Computed values

reaction Mo(C6H6)2(g) + 6 NH3(g) → Mo(s) + C6H6(g) + 6 HCN(g) + 9 H2(g); r2SCAN+rVV10//rev-vdW-DF2 (remark: this method missed its lab check, putting depositions too far uphill); ΔEel for the reaction: 12.79 eV; thermodynamic driving force as ΔG of reaction at 200 °C, each gas at 1 bar: 4.74 eV; thermodynamic driving force as ΔG of reaction at 300 °C, each gas at 1 bar: 3.49 eV; thermodynamic driving force as ΔG of reaction at 400 °C, each gas at 1 bar: 2.23 eV
HfSiO4 (space group I41/amd), N on O's site next to P on Si's site, in its lowest form at each charge; DD-r2SCAN (remark: not checked against measurements); lowest principal elastic dipole moment at charge -2 and EF = Ev (positive sign: defect expands the lattice): 8.8 eV; elastic dipole P_mid (intermediate eigenvalue, positive for outward expansion of the crystal), charge -2, EF = VBM: 9.6 eV; P_max(q = -2, EF = E_VBM), largest eigenvalue of the elastic dipole tensor (positive = expansion): 23.1 eV
amorphous In-Ga-Zn oxide (In:Ga:Zn = 1:4:1), O atom (neighbours Ga at 1.83 Å (which has 4 O), Ga at 1.89 Å (4 O), Ga at 1.92 Å (4 O); 2.22 Å from the defect) at an O vacancy (charge +2; the missing O was bonded to 3 Ga; nearest metals Ga at 2.0 Å, Ga at 2.1 Å, Ga at 2.2 Å, Ga at 2.9 Å and Ga at 3.5 Å), 1 eV broadening, energy scale calibrated to ZnO's measured peak; LAK with a full core hole on r2SCAN geometries (remark: such values missed their lab check; a learned potential made the glass; includes a lasting rearrangement of the glass); O K-edge XANES onset energy at σ = 0.25 Mb: 532.69 eV; center of mass of the O K-edge XAS spectrum between 528 and 548 eV: 538.99 eV; location of the 1st of 3 maxima in the O K-edge absorption cross-section: 534.2 eV; absorption peak position E_peak at the O K edge (peak 2 of 3): 540.4 eV; position of the 3rd of 3 oxygen K-edge X-ray absorption peaks: 543.8 eV
amorphous InGaZnO_x (In/Ga/Zn molar ratio 4/1/1), In atom (bonded to 5 O; to 6 O without the defect; 4.00 Å from the defect) at an O vacancy (charge 0; the missing O was bonded to 2 In, 1 Ga and 1 Zn; nearest metals Zn at 1.7 Å, Ga at 2.0 Å, In at 2.4 Å, In at 2.6 Å and Ga at 3.2 Å); DFT-r2SCAN (remark: not checked against measurements; a learned potential made the glass; with the core hole its sign may differ); initial-state In 1s binding energy relative to the average for indium in the defect-free film: 0.80 eV; initial-state ΔBE(In 1s) vs. the same atom without the defect: 0.29 eV
gas-phase reaction Nb(CH3O)2Cl3 + CH3OH → Nb(CH3O)3Cl2 + HCl; ωB97X-D3(BJ); activation entropy ΔS‡ at 298 K and 1 bar for the singlet pathway from isolated reactants: -167.5 J/(mol K); ZPVE term in the enthalpy barrier for the singlet channel with respect to infinitely separated reactants: -7.0 kJ mol⁻¹
bare monoclinic HfO2(001), surface Hf atom (bonded to 5 O, and to Cl of the adsorbate; 0.9 Å below the adsorbate-free surface's top heavy atom; Hf-O 1.93 to 2.18 Å, Hf-adsorbate Cl 2.79 Å) beside reacted Si2Cl6 (split into Cl4Si2 (on O) and 2 × Cl (on Hf)), coverage 0.95 per nm²; r2SCAN ΔSCF on r2SCAN+rVV10 geometries (remark: its lab check passed, but had no case like this; the surface is metastable, as it has a lower form; other products may be lower; less sure for a transition metal in a compound); Hf 4f7/2 binding energy shift relative to the substrate peak: 0.18 eV; initial-state contribution to the Hf 4f7/2 core-level shift relative to the substrate peak: 0.10 eV; relaxation contribution to the Hf 4f7/2 chemical shift with respect to the substrate peak: 0.08 eV
Zn_Hf defect near the interface between amorphous HfO2 and the amorphous InGa3Zn2O8 beneath it, 1.3 Å into the amorphous HfO2 from interface 2, at a site bonded to 6 O; DFT-HSE06 (remark: one site in one model); net spin polarization N↑ − N↓ in charge state -2: 0.00 Bohr magnetons; shortest bond length of the Zn atom, to O, charge state -2: 2.043 angstrom; IAO partial charge on Zn (charge state -2): 1.53 e
the gas-phase abstraction Pt(CH3)2(cod) + NH2 → Pt(cyclo[CH2CH2CHCHCH2CHCHCH])(CH3)2 + NH3, cod: 1,5-cyclooctadiene; PW6B95-D3(BJ)//ωB97X-D3(BJ) (remark: the same calculation in ωB97M-V missed its lab check on activation energies); 298 K activation enthalpy for the doublet channel measured from the separated-reactant asymptote: 6.2 kJ mol⁻¹
SiH2Cl adsorbed on Si-terminated MnP-type RhSi(011) (axes b < a < c) precovered with 4.4 PF3 per nm², 1.58 nm² cell; optB88-vdW//rev-vdW-DF2 (remark: the same calculation in rev-vdW-DF2 missed its lab check on clean surfaces); E_f [SiH4(g)/HCl(g)/H2(g) reference]: -1.29 eV
zinc-blende ZnS(110), with one H2S for each top Zn, a third of them split into SH and H, band of the bend of SH bonded to three Zn (the higher in wavenumber of 2 such; one mode per cell) at the reacting site before the step S-H* + HfCl4 → S-HfCl3* + HCl, 1.2 nm² cell; DFT-PBEsol; harmonic frequency: 617 cm^-1
zero-bias junction of FE Hf0.5Zr0.5O2(001) (Pca2_1) with Ta-terminated TaN(111) on both sides, 8 cation planes thick, ordered alloy, rock-salt TaN strained to fit the film, abrupt single-domain model, polarization counted from cubic fluorite, with 1/2 O removed and 1/2 N added for each outermost cation at its top interface, polarized toward the top interface; r2SCAN+rVV10 (remark: not checked against measurements); average out-of-plane polar cation–anion displacement in the bulk: 0.29 angstrom
β-Si3N4(0001) (NH2: 6.0/nm², NH: 6.0/nm²), reaction Ga-N-H* + AlCl3 → Ga-N-AlCl2* + HCl (next cycle's ligand exchange; following N-H* + GaMe3 → N-GaMe2* + CH4 and then N-GaMe2* + NH3 → N-GaMe(NH2)* + CH4 and then N-GaMe(NH2)* + NH3 → N-Ga(NH2)2* + CH4; the grafted Ga is bonded to one N and one NH2 of the surface), 1.50 nm² cell; HSE06-D3(BJ)//r2SCAN+rVV10 (remark: other bonds change too); computed post-reaction bandgap of the thin slab with surface states included and any volatile product desorbed: 4.02 eV; highest occupied orbital energy E_HOMO of the reacted slab (vacuum level at zero, any gaseous product desorbed): -5.44 eV; lowest unoccupied energy level of the product slab with respect to vacuum, without any gaseous by-product: -1.43 eV
ordered Hf0.5Zr0.5O2 (space group #7), complex formed by a Mg-for-Hf substitution and a Ti-for-Hf substitution, an ordered alloy, in its lowest form at each charge; DFT-HSE06 (remark: the pair may not be bound; not checked against measurements); trace of the relaxation volume tensor for q = -3, EF at the VBM: 2.9 Å3; relaxation volume for q = -3, EF at the CBM: -2.3 Å3
H-Ge(111) surface with each top Ge atom singly terminated, etch step (*Ge)SiH2(OH) + H2O(g) → *GeH + SiH2(OH)2(g) (H2O breaking the last Si-Ge back bond), 1.25 nm² cell; RPBE//r2SCAN+rVV10 (remark: not checked against measurements); energy change on adsorption of the intact reactant (negative if bound): -0.15 eV; E(separated products) − E(separated reactants): -0.77 eV; energy of the adsorbed products relative to the separated reactants: -0.62 eV; energy required to desorb the volatile reaction product: -0.16 eV
4H-SiC (space group P63mc), S on C's site next to S on C's site, 4H polytype, charge +1, spin 1/2, on the hexagonal site of C and the quasi-cubic site of C, about Cs symmetry, nucleus: Si with 3 C at 1.84 to 1.86 Å and 1 S at 2.29 Å, with the most spin; r2SCAN on HSE06 geometries (remark: the isotropic part lacks core polarization); A_iso(²⁹Si): -91.4 MHz; anisotropic ²⁹Si hyperfine constant b (A∥ = a + 2b): -31.3 MHz
θ-TaN(0001), with a full layer of NH in the places of the next N, N atom (in C6H18HfN3; bonded to 2 C and Hf; accepting an H bond from N; one of 3 alike) of the adsorbed product of the step N-H* + Hf(NMe2)4 → N-Hf(NMe2)3* + HNMe2, coverage 1.12 per nm²; r2SCAN ΔSCF on r2SCAN+rVV10 geometries (remark: not checked against measurements; an idealized termination; the program warned about the relaxation's electronic state; the slab is probably too thin, so it may be 0.4 eV off; the product may have lower forms); N 1s core-level shift relative to N bonded to 2 C and Hf in gas-phase Hf(NMe2)4 (adsorbate-free surface's work function added): -2.57 eV; initial-state term of the nitrogen 1s core-level shift (CLS) after adding the adsorbate-free surface's work function, taking nitrogen bonded to 2 C and Hf in an isolated Hf[N(CH₃)₂]₄ molecule as zero: -1.04 eV; final-state (screening) part of the N 1s shift (relative to N bonded to 2 C and Hf in gaseous Hf(NMe2)4, after adding the adsorbate-free surface's work function): -1.53 eV
Y2O3 with an amorphous structure, reaction Y-O + NH3 → Y-NH2 + H-O of one molecule with one Y-O bond, at one 2.33 Å bond picked for a low product, with the attacked Y bonded to 7 O, and the leaving O to 4 Y at angles of 103°, 132° and 139° to the bond; r2SCAN+rVV10 (remark: barely checked against measurements; a learned potential made the glass; other bonds change too; probably about 0.2 eV too low, to judge by coupled cluster on molecules; the search is unsure in glasses with a metal); ETS − E(lowest state of the molecule beside the bond): 0.29 eV
an extra Si atom in amorphous Ru50Zr50, relaxed from the largest voids, mean over sites; DFT-r2SCAN (remark: not checked against measurements; a learned potential made the glass); E_sol (ref. bulk Si): -1.25 eV
zircon (ZrSiO4), complex formed by a F-for-O substitution and a N-for-O substitution, in its lowest form at each charge; DFT-HSE06 (remark: not checked against measurements); trace of the relaxation volume tensor for q = +1, EF at the VBM: 3.9 Å3; relaxation volume for q = +1, EF at the CBM: 8.3 Å3
ordered Si0.5Ge0.5 (space group #216), Si primary knock-on atom (PKA), bonded to 4 Ge, 144-atom cell at 0 K, kicked along [-1 0.15 0.55], 46° from pointing at a bonded neighbour, on a line that passes 1.1 Å from the Ge atom 4.5 Å ahead, one trajectory after a recoil of 29.7 eV; r2SCAN molecular dynamics; PKA displacement at t = 37.41 fs: 3.34 angstrom; PKA displacement at t = 56.52 fs: 3.35 angstrom; PKA displacement at t = 82.46 fs: 3.16 angstrom; PKA displacement at t = 125.42 fs: 2.48 angstrom; PKA displacement at t = 185.04 fs: 2.33 angstrom; PKA displacement at t = 279.22 fs: 2.03 angstrom
Nb4N3 (space group I4/mmm), In on Nb's site, the lowest of the inequivalent sites; RPBE on r2SCAN geometries (remark: not checked against measurements); heat of solution of indium (references: bulk In and bulk Nb): 3.59 eV
diffusion of sulfur atoms along the Σ9 coincidence-site-lattice symmetric tilt boundary (114)[1-10] in fcc copper; RPBE (remark: the same calculation in r2SCAN missed its lab check); Arrhenius activation energy for diffusion along [1-10], including any point-defect formation term: 0.94 eV; Arrhenius activation energy for diffusion along [22-1], including any point-defect formation term: 1.16 eV; activation energy in the easiest direction minus the bulk value: -0.34 eV; Qgb − Qv + E_seg (minimum over directions, E_seg < 0 for segregation): -0.75 eV
W substituting for Al at the Σ5 (210)[001] symmetric tilt grain boundary in CsCl-type NiAl, one solute atom per 0.73 nm²; DFT-r2SCAN (remark: not checked against measurements; the host has moments that may be an artifact); Rice-Wang change in cleavage work per impurity atom (negative when embrittling), impurity at its minimum-energy site on either cleaved surface: 0.51 eV; work of separation with solute minus that without, per area (solute at the most stable site of either fracture surface): 0.11 J/m2; surface segregation energy from a substitutional site in bulk NiAl, solute at its most stable site on either fracture surface (negative if bound): -0.42 eV
α-cristobalite SiO2(101) with 4.9 single silanols per nm², reaction O-Si(SiCl3)Cl2* + H2O2 → O-Si(SiCl3)Cl(OOH)* + HCl (co-reactant's ligand exchange; following O-H* + Si2Cl6 → O-Si(SiCl3)Cl2* + HCl; the grafted Si is bonded to one O of the surface; SiCl3 = trichlorosilyl), 1.63 nm² cell; transition-state theory on HSE06-D3(BJ)//r2SCAN+rVV10 (remark: r2SCAN+rVV10 missed its lab check on barriers); common logarithm of the rate coefficient in s⁻¹ for reaction from the adsorbed state at T = 300 °C: 4.2; common logarithm of the rate coefficient in s⁻¹ for reaction from the adsorbed state at T = 400 °C: 5.3